Computed values

rhombohedral BN, -1% biaxial strain in the (0001) plane
functional: GFN1-xTB (tight binding)
frequency of the lowest Γ-point optical mode (negative values denote imaginary frequencies): 622.7 cm^-1